Crystal, Symmetry, System, Functional, Remark, Result, experiment
TiTa2NbCo8, R3m, -, PBEsol, -, net moment 0.11 μB/atom, -
Ag₂Ba₂PSb, P6̄m2, -, SevenNet-0 (machine-learned potential), -, bulk modulus 46 GPa, -
S, P3121, -, RPBE+D3, doubtful: it relaxed to a cell whose proportions differ from the given one's by over 8%, elastic constant C33 112.8 GPa; elastic constant C44 6.73 GPa; Poisson's ratio (Hill average) 0.251; longitudinal speed of sound in a polycrystal 3.465 km/s; transverse speed of sound in a polycrystal 1.999 km/s; elastic Debye temperature 220.7 K, "S (amorphous, glassy): Poisson's ratio 0.379 (273 K); S (α, orthorhombic, Fddd): Debye temperature 527 K (298 K)"
Ag-Cu-Al compound AgCuAl₄, P4/mmm, -, PBE, without LO-TO splitting, top optical phonon 317 cm-1, -
GaAl₂As₃ (gallium aluminum arsenide), I4̄m2, under biaxial strain of -1% in the (001) plane, PBE, -, lowest optical phonon at the zone centre (negative if imaginary) 78.95 cm⁻¹, -
Nd₂Fe₃Ni₉As₇ (neodymium iron nickel arsenide), P6̄, -, PBE, -, volume 14.2 Å³/atom, -
ZnSiN₂, R3m, -, PBE0@PBE, -, calculated smallest direct gap 2.717 eV, -
ordered InAs₀.₅Sb₀.₅, Cc, -, LDA, doubtful: it includes the strain energy of another functional's geometry, energy relative to the P3m1 order -3.195 meV/atom, -
Cd₂AsCl, R3m, -, SevenNet-l3i5+D3(BJ) (machine-learned potential), doubtful: the cell is unstable against strain in DFT, shear modulus (Hill average) 7.47 GPa; Young's modulus (Hill average) 20.84 GPa; elastic constant C11 63.74 GPa; elastic constant C12 42.07 GPa; elastic constant C13 19.03 GPa; elastic constant C33 35.07 GPa, -
Ba₄Zr₃SnO₁₂ (barium zirconium tin oxide), P4/mmm, -, rigid-ion Morse (force field), without LO-TO splitting, top optical phonon 829 cm-1, -
ReMoS₂Se₂, P6̄m2, -, LDA, -, volume 18.4 Å³/atom, -
Cd₂ZnTe₃ (cadmium zinc telluride), P3m1, under biaxial strain of -3.6% in the (0001) plane, GW (G0W0 from PBE), -, calculated smallest direct gap 1.113 eV, -
Ni-Pt compound NiPt, R3̄m, -, AM05, -, net moment 0.46 μB/atom, "NiPt (disordered, Fm-3m): saturation moment per atom 0.25 μB (disordered, vibrating sample magnetometer)"
VSiC₂, P6₃mc, "ε = -2.25% along [11̄00], all other strain components zero", PBEsol, -, "density of states within about 0.2 eV of the Fermi level 0.487 states/eV per atom; energy relative to the unstrained cell 6.986 meV/atom; uniaxial stress, positive in tension -9.257 GPa", -
Li-Zn-Au-Sn compound LiZnAuSn, F4̄3m, -, PBEsol, -, volume 17.2 Å³/atom, -
PbSi₅C₅Sn, P3m1, -, rSCAN, -, calculated band gap 0.00 eV, -